First-principles data

An In atom (neighbours O at 2.00, 2.06, 2.09 and 2.13 Å; nearest metal In at 3.26 Å; 2.4 Å from the defect) at an O vacancy (charge +2; the missing O was bonded to 3 In and 1 Ga; nearest metals In at 2.4 Å, In at 2.6 Å, Ga at 2.7 Å, In at 3.0 Å and Zn at 3.6 Å) in InGaZnO₄ in a low-density amorphous state at 4.75 g/cm³ was studied in HSE06 on r²SCAN geometries (remark: such values missed their lab check, which had only other elements; a learned potential made the glass; the structure isn't a minimum in HSE06; includes a lasting rearrangement of the glass), where its C_Q(¹¹⁵In) equals -294 MHz and its quadrupole asymmetry parameter η equals 0.55.